compound	system	functional	remark	result
one H2 molecule on free-standing monolayer 1H-MoS2 with one S vacancy in the upper face	dissociated and chemisorbed	r²SCAN+rVV10	one such state, which may not be the lowest	theoretical band gap at Γ for a periodic sheet of 80 atoms 1.19 eV
one NH3 molecule on free-standing nanoporous monolayer h-BN (one six-atom ring removed, 6 rim atoms each terminated by one H)	physisorbed	r²SCAN+rVV10	the molecule can also react with the sheet	theoretical band gap at Γ for a periodic sheet of 72 atoms 4.96 eV
one He atom on free-standing pristine monolayer InSe	at the transition state for passing through	HSE06-D3(BJ) on r²SCAN+rVV10 geometries	-	theoretical band gap at Γ for a periodic sheet of 64 atoms 2.43 eV
single S atom on freestanding pristine hexagonal 2L-SiO2	at its deepest site	r²SCAN+rVV10	-	theoretical band gap at Γ for a periodic sheet of 84 atoms 1.36 eV